First-principles data

ordered Ba$_{0.5}$Sr$_{0.5}$TiO$_{3}$ (I4mm)
functional: DFT-r2SCAN
Sr quadrupolar coupling constant C$_{Q}$ (absolute value): 0.653 MHz
Sr NQR frequency ν$_{NQR}$ (highest line): 0.109 MHz
titanium electric field gradient (V$_{zz}$): 1.02 ×10²¹ V/m²
Ti-site field-gradient asymmetry parameter: 0.34
Ti quadrupolar coupling constant C$_{Q}$ (absolute value): 6.07 MHz
Ti NQR frequency ν$_{NQR}$ (highest line): 1.29 MHz

MoNi$_{5}$Rh$_{6}$ (Cmmm)
functional: DFT-HSE06
calculated E$_{g}$: 0.00 eV